First-principles data

1. indium(III) antimonide [F-43m], ISF lying in the (111) plane, under 2% tensile biaxial strain in the plane: PBEsol on r2SCAN geometries electron potential-energy step across the fault, towards the cation face 0.009 eV
2. 180° polarization domain wall on (10-10) in wurtzite-structure Ga0.565Sc0.435N, the zigzag inversion boundary IDB*, one random arrangement of 216 sites: r2SCAN on r2SCAN+rVV10 geometries (remark: not checked against measurements) domain-wall energy 201 mJ/m², mean domain-wall motion barrier (rigid planar wall, one step) 240 mJ/m²
3. the gas-phase dissociative electron attachment e⁻ + GaMe2(O2CH) → GaMe2 + O2CH⁻: B2GP-PLYP-D3(BJ)//ωB97X-D3(BJ) (remark: not checked against measurements) thermochemical threshold at 0 K 1.64 eV
4. gas-phase EI fragmentation GeH3I + e⁻ → [GeH2I]⁺ + H + 2e⁻: r2SCAN-D4//ωB97X-D3(BJ) (remark: not checked against measurements) thermochemical threshold at 0 K 11.10 eV
5. bare anatase TiO2(101) surface, reaction Ti* + SiCl4(g) → [1 Si in Ti's place]* + TiCl4(g) at a top Ti atom (originally bonded to 5 O), 1.55 nm² cell: rev-vdW-DF2//r2SCAN+rVV10 (remark: not checked against measurements) energy change of the conversion reaction -0.07 eV
6. wurtzite GaN alloyed with Zn and Zr at 8.33% and 8.33% of the cation sites, respectively, (0001) film at -2% biaxial strain, one quasi-random Ga40Zn4Zr4N48 cell, single domain: r2SCAN+rVV10 clamped-ion e33 -1.01 C/m2, internal-strain part of the piezoelectric stress constant e33 1.86 C/m2, clamped-ion elastic modulus C33 459 GPa
7. net deposition reaction TiF4 (g) + 4⁄3 Si3H8 (g) -> TiSi2 (s) + 2 SiF2 (g) + 16⁄3 H2 (g): CCSD(T) with measured sublimation enthalpies and rev-vdW-DF2's formation energy of the solid enthalpy change of the reaction at 298 K 0.29 eV
8. P on the Al site at the Σ3 (112)[1-10] symmetric tilt grain boundary of CsCl-type NiAl, 1.24 solute atoms per nm²: RPBE (remark: not checked against measurements) E_seg at the most stable site vs. the same site type in bulk NiAl (negative if bound) -0.38 eV
9. amorphous 3:1:2 indium-gallium-zinc oxide, O atom (bonded to 1 In, 1 Ga and 2 Zn; 2.89 Å from the defect) at an O vacancy holding one H (charge +1; as H on metal; the missing O was bonded to 2 In, 1 Ga and 1 Zn; nearest metals Zn at 2.0 Å, In at 2.1 Å, Ga at 2.3 Å, In at 2.5 Å and Zn at 3.2 Å): r²SCAN (remark: such values missed their lab check; a learned potential made the glass) C_Q (e²qQ/h) of ¹⁷O -2.01 MHz, electric field gradient asymmetry parameter 0.21
10. Hf3Si2 [P4/mbm], r2SCAN structure: LAK + Boltzmann transport with a constant mean free path (remark: the same calculation in r2SCAN missed its lab check) apparent carrier density 1/(e·abs(⟨R_H⟩)) at 295 K 9.89 ×10²² cm⁻³, Hall mobility per nanometre of carrier mean free path (T = 295 K) 0.398 cm2/V·s
11. monoclinic P21/c Hf0.5Zr0.5O2 with 3.12% cation-site Ca doping and 1.56% of O sites vacant for charge compensation, clamped to the polar phase's (001) plane at +1% biaxial strain, in its own lowest orientation, one quasi-random Zr16Hf15CaO63 cell: HSE06 on r2SCAN+rVV10 geometries (remark: not checked against measurements) calculated bandgap (counting any defect levels) 5.35 eV
12. pristine Mo(110), reaction Mo(CO)6 → Mo(CO)5* + CO* at a full inhibitor layer of trimethoxy(phenyl)silane (bound by SiPh(OMe)3 → SiC9H13O3* + ½ H2; 1.3 per nm²), 1.54 nm² cell: optB88-vdW//r2SCAN+rVV10 (remark: not checked against measurements; from a constrained structure, not a true saddle) E_TS − E(separated reactants) -2.87 eV, ΔE_TS, inhibited minus uninhibited surface, each at its best site 1.45 eV
13. gallium(III) arsenide [F-43m], As primary knock-on atom (PKA), bonded to 4 Ga, 144-atom cell at 0 K, kicked about 3° off [110], 33° from pointing at a bonded neighbour, on a line that passes 0.2 Å from the As atom 4.0 Å ahead, one trajectory after a recoil of 27.1 eV: r2SCAN molecular dynamics PE at 680.54 fs, referenced to the perfect lattice 15.32 eV, PE at 1018.04 fs, referenced to the perfect lattice 12.37 eV
14. amorphous InGaZnO4, O atom (bonded to 1 In and 2 Zn; 3.58 Å from the defect) at an O vacancy (charge 0; the missing O was bonded to 2 Ga and 2 Zn; nearest metals Ga at 1.4 Å, Zn at 1.6 Å, Zn at 2.3 Å, Ga at 2.4 Å and Zn at 3.5 Å): r²SCAN (remark: not checked against measurements; a learned potential made the glass; with the core hole its sign may differ) initial-state oxygen 1s core-electron binding energy minus its mean value in the film without defects -0.70 eV, initial-state O 1s core-level binding energy shift relative to the same atom in the defect-free structure -0.13 eV
15. amorphous In-Ga-Zn oxide (In:Ga:Zn = 1:3:2), O atom (bonded to 3 Ga and 1 Zn at 1.89 to 2.08 Å), defect-free, quenched sample 3: r2SCAN with semicore states (remark: such values missed their lab check; a learned potential made the glass) C_Q (e²qQ/h) of ¹⁷O 1.65 MHz
16. single Ir adatom at an A-type step on Ir(111) with 50% Co in the edge row, at every other site: r2SCAN+rVV10 (remark: the adatom is metastable, as it's lower once it enters or rearranges the surface; the added element's arrangement is assumed) adsorption energy difference between the foot of the step and the terrace (step minus terrace, negative if the step is favored) -1.576 eV
17. F-transfer step from adsorbed SiH2F to the Ru(0001) surface, SiH2F* → SiH2* + F*: optB88-vdW//rev-vdW-DF2 (remark: not checked against measurements) energy of reaction with all species adsorbed separately 1.03 eV
18. single Bi atom on freestanding h-BN monolayer with a 21.8° tilt grain boundary of pentagon-heptagon (5-7) pairs containing B-B bonds, at the transition state for passing through: r2SCAN+rVV10 deformation energy of the sheet 11.36 eV
19. bare TiN(100) surface, reaction Ru(PhEt)(Et-chd) → Ru(PhEt)* + Et-chd* (Ru(PhEt)(Et-chd) = (1-ethyl-1,4-cyclohexadiene)(ethylbenzene)ruthenium) at a full inhibitor layer of pyridine (bound by pyridine → C5H4N* + ½ H2; 4.5 per nm²), less one molecule per cell,, 1.78 nm² cell, gas at 10 Pa: transition-state theory on rev-vdW-DF2//r2SCAN+rVV10 (remark: not checked against measurements; from a constrained structure, not a true saddle; its electronic state is in doubt; the final products' energy is unknown; with estimated vibrations) log10 of the net rate per site in s⁻¹ at 150 °C, for this reaction in the absence of competing ones -50.8, log10 of the net rate per site in s⁻¹ at 250 °C, for this reaction in the absence of competing ones -41.4, log10 of the net rate per site in s⁻¹ at 350 °C, for this reaction in the absence of competing ones -34.9
20. β-trisilicon tetranitride [P6_3/m], complex of carbon at the silicon position and carbon at the silicon position, charge -1, spin 1/2, about C1 symmetry, nucleus: N with 1 C at 1.45 Å and 2 Si at 1.75 to 1.77 Å, 1.45 Å from the atom with the most spin: HSE (remark: this charge is never the stable one) atomic p spin population ρ_p (PAW sphere) 0.034 electrons
21. pristine W(110), reaction HfCp2Cl2 → C10H9Cl2Hf* + H* (by C-H scission; HfCp2Cl2 = dichlorobis(cyclopentadienyl)hafnium) at a full inhibitor layer of (dimethylamino)trimethylsilane (bound by SiMe3(NMe2) → SiC5H14N* + ½ H2; 2.0 per nm²), 1.48 nm² cell, gas at 10 Pa: transition-state theory on rev-vdW-DF2//r2SCAN+rVV10 (remark: not checked against measurements; from a constrained structure, not a true saddle; the inhibitors move aside, over an unknown barrier; the top may be a constrained point on the way into the layer; with estimated vibrations) log10 of the net rate per site in s⁻¹ at 150 °C, for this reaction in the absence of competing ones -5.1, log10 of the net rate per site in s⁻¹ at 250 °C, for this reaction in the absence of competing ones -4.5, log10 of the net rate per site in s⁻¹ at 350 °C, for this reaction in the absence of competing ones -4.0
22. gaseous SiHF2Cl, name: chlorodifluorosilane: binary-encounter-Bethe (BEB) theory on Hartree-Fock orbitals with an ωB97M-V threshold (remark: not checked against measurements) peak position of the electron-impact ionization cross section 90 eV
23. Al5W [P6_322], Al lattice sites left vacant at random, 6.2 per 100 lattice sites, or 8% of the Al sites: GGA-PBEsol (remark: many defects may have changed form on relaxing) density of states at the Fermi level 0.38 states/(eV atom)
24. a free-standing (011) film of 3 cation layers cut from monoclinic (P21/c) ZrO2, bare: r2SCAN+rVV10 (remark: not checked against measurements) cation sublattice layer spacing L1–L2 (L1 at the face with the higher vacuum level E_vac) 1.437 Å, cation sublattice layer spacing L2–L3 (L1 at the face with the higher vacuum level E_vac) 2.051 Å
25. pristine Cu(111), reaction [C5H4N]* + Ru(tmm)(CO)3 → [C5H4N]Ru(tmm)(CO)2* + CO (Ru(tmm)(CO)3 = tricarbonyl(trimethylenemethane)ruthenium) at a full inhibitor layer of pyridine (bound by pyridine → C5H4N* + ½ H2; 4.7 per nm²), less one molecule per cell,, 1.48 nm² cell: r2SCAN+rVV10 (remark: not checked against measurements; from a constrained structure, not a true saddle) E_TS − E(separated reactants) 2.67 eV, E_TS − E_IS, with the adsorbed state as initial state (IS) 3.27 eV
26. Si(111), with one H on each top Si atom, etch step (*Si)Ge(OH)3 + HF(g) → *SiH + GeF(OH)3(g) (HF breaking the last Ge-Si back bond), 1.15 nm² cell: HSE06-D3(BJ)//r2SCAN+rVV10 with a CCSD(T) cluster correction (remark: not checked against measurements) adsorption energy ΔE_ads of the unreacted species (more negative = more strongly bound) -0.49 eV, E_rxn (non-interacting products minus non-interacting reactants) 0.01 eV, ΔE (separated reactants → adsorbed products) -0.26 eV, desorption energy E_des of the volatile product 0.27 eV
27. baddeleyite-type hafnium dioxide, interstitial ruthenium atom, charge 0, atom: O with 1 Ru at 2.08 Å and 3 Hf at 2.08 to 2.21 Å, 2.1 Å from the defect: r²SCAN O Bader charge q (ground state) -1.26 e, defect-induced change in the Bader charge on oxygen 0.03 e
28. polar orthorhombic (Pca21) Hf0.5Zr0.5O2 with Bi on 12.5% of the cation sites and compensating vacancies on 3.12% of the O sites, stress-free, one quasi-random Hf14Zr14Bi4O62 cell, single domain, axis 1 the long one and 3 along the polarization as counted from fluorite: r²SCAN (remark: not checked against measurements) elastic modulus C44 78 GPa, elastic modulus C55 46 GPa, elastic modulus C66 93 GPa
29. bare AlN(10-10) surface, Si atom (bonded to 2 H and 2 Cl) of intact adsorbed SiH2Cl2, coverage 1.08 per nm²: r2SCAN+rVV10 (remark: at best metastable, as a reacted form is lower) minimum Si–H bond length 1.46 Å, maximum bond distance r_max(Si–H) 1.47 Å, Si–Cl bond length 2.08 Å, height relative to the topmost heavy atom of the surface before adsorption 2.9 Å
30. quartz (silicon dioxide) [P3_221], complex of fluorine at the oxygen position and fluorine at the oxygen position, in its lowest form at each charge: HSE (remark: the pair may not be bound; not checked against measurements) change in defect formation energy at -1.5% volumetric strain under hydrostatic deformation, charge state +2, Fermi level at the VBM -43 meV, change in defect formation energy at +1.5% volumetric strain under hydrostatic deformation, charge state +2, Fermi level at the VBM 55 meV, change in defect formation energy at -2% biaxial strain in the (001) plane for charge state +2, with the Fermi level at the VBM -121 meV, change in defect formation energy at +2% biaxial strain in the (001) plane for charge state +2, with the Fermi level at the VBM 168 meV, change in defect formation energy at -1% strain under uniaxial stress along [100] for charge state +2, most favorable orientation, Fermi level at the VBM -71 meV, change in defect formation energy at +1% strain under uniaxial stress along [100] for charge state +2, most favorable orientation, Fermi level at the VBM 21 meV
31. germanium, substitutional oxygen, charge -1, 1 unpaired electron, O relaxed off the site, like an interstitial beside a vacancy, no free-carrier scattering, 1e20 defects/cm³: HSE06 (partly with r2SCAN force constants) + T-matrix and Boltzmann transport (remark: the same calculation in r2SCAN missed its lab check on dopants that give free carriers; leaves out scattering by the defect's spin or reorientation; from a small supercell, whose images affect the defect strongly; rough, as an atom is too loosely held to be harmonic) lattice thermal conductivity κ_L at 200 K 34.2 W/(m·K), lattice thermal conductivity κ_L at 400 K 21.7 W/(m·K), lattice thermal conductivity κ_L at 600 K 16.4 W/(m·K)
32. gas-phase reaction HF + cyclo[OSiH2OSiH2OSiH2] → HOSiH2OSiH2OSiH2F, second reactant: a molecular model of a siloxane ring of three Si; surface modeled: silica: transition-state theory with Eckart tunneling on ωB97M-V//ωB97X-D3(BJ) (remark: not checked against measurements) log10 k at 100 °C (high-pressure limit, k in cm³ molecule⁻¹ s⁻¹) -21.7, log10 k at 200 °C (high-pressure limit, k in cm³ molecule⁻¹ s⁻¹) -19.7, log10 k at 300 °C (high-pressure limit, k in cm³ molecule⁻¹ s⁻¹) -18.4, log10 k at 400 °C (high-pressure limit, k in cm³ molecule⁻¹ s⁻¹) -17.5